DFT results

According to PET-OMat-S (machine-learned potential), a neutral Ba vacancy defect (Vac_Ba) (site 2 of 2) in Ba2SrPbSe4 (P2/m, No. 10) (32-site supercell, all Δμ = 0 relative to the elemental phases) has an E_f of 6.0 eV. According to rMS-RPBEl, Ca substituting for Ba in BaAg2Sb2 (Cmme) (1 in 6) (remark: doubtful: it includes the strain energy of another functional's geometry) has a substitution energy E_sub of 0.9 eV. According to HSE12s, HfFe2Ni3 (Imm2, No. 44) (remark: doubtful: the cell isn't fully relaxed) has a volume of 14 Å^3/atom. At the G0W0+BSE level, tetragonal strontium hafnate (I4/mcm, No. 140) shows a binding energy of the lowest zero-momentum exciton of 0.628 eV and an index of refraction at 589 nm (excitons included) of 1.983. At the rev-vdW-DF2 level, Al4SeS3Cl4 (P3m1, No. 156) shows a bulk modulus B of 26 GPa. According to DFT-PBEsol, Al at the Zn position (Al_Zn) in Sc4AgZn (P4/mmm, No. 123) (1/4 substitution) has a DOS near E_F (about ±0.4 eV) of 1.347 states/eV per atom. According to DFT (r2SCAN), a neutral Ti-on-Sr antisite (Ti_Sr) (site 1 of 2) in Sr3Ti2SnO9 (P-3m1, No. 164) (periodic cell with 30 atoms) (remark: doubtful: the cell isn't fully relaxed) has a net spin magnetic moment per cell of 2 μ_B and a largest atomic spin magnetic moment of 1.528 μ_B. According to rVV10, Nb substituting for Mo (site 2 of 2) in TaMo2ReSe8 (Pmm2) (1 in 4) has a DOS near E_F (about ±0.4 eV) of 0.387 states/eV per atom, a net spin magnetic moment per cell of 0.000 μ_B and a largest atomic spin magnetic moment of 0.000 μ_B. According to rev-vdW-DF2, the (11-20) face of In2Ga2N3As (R3m, No. 160) (7.1 Å thick) has an ionization potential (IP) of 5.1 eV. At the DFT-PBEsol level, Pt substituting for Cu (site 3 of 3) in Cu2C3S3 (P-1) (1 in 8) (remark: doubtful: the cells may differ in a second way, such as a distortion that only some of them made, so their differences needn't come from the stated change) shows a mean distance between the dopant and its 3 nearest neighbours of 2.395 angstrom. According to PBEsol+DMFT, the (001) face of MnIr4 (I4/m, No. 87) (3.8 Å thick) (remark: not the ground state) has a largest paramagnetic-state d-shell local moment at long times of 4.029 μ_B and a max. d-shell μ_inst of 4.112 μ_B. At the HSEsol level, the (010) face of CuInGa3 (P2_1/m, No. 11) (7.8 Å thick) shows a work function φ of 4.3 eV. According to DFT (r2SCAN), the (010) surface of Cs2PdSb2 (Cmcm) (15.1 Å film) has an ionization potential (IP) of 2.4 eV. According to r2SCAN+SOC, V substituting for Al (site 2 of 2) in D022 TiAl3 (I4/mmm) (1 in 27) has a DOS near E_F (about ±0.4 eV) of 0.479 states/eV per atom. At the PBEsol+DMFT level, CrMo3Fe2 (Amm2, No. 38) shows a largest paramagnetic-state d-shell local moment at long times of 1.607 μ_B and a max. d-shell μ_inst of 2.268 μ_B. According to DFT (r2SCAN), the (100) face of Rh5Pt2 (I4/mmm, No. 139) (5.4 Å thick) (remark: doubtful: the cells may differ in a second way, such as a distortion that only some of them made, so their differences needn't come from the stated change) has a surface energy of 2.3 J/m2.